We ran PBE0-D3(BJ) on the gas-phase reaction MgHCl → MgCl + H and found that its Mg-H bond distance to the departing ligand in the reactant complex is 1.685 Å, its sum of Wiberg-Mayer bond orders to the leaving ligand is 0.62, its relaxed force constant of the dissociating bond is 159 N/m, its atoms-in-molecules (AIM) charge on the leaving ligand in the reactant is -0.74 e and its D_e to unrelaxed fragments is 281 kJ/mol.